DFT results

r²SCAN predicts that Gd$_{2}$AuBi$_{4}$ (space group P-4m2, #115) has an E$_{f}$ of -0.61 eV atom⁻¹.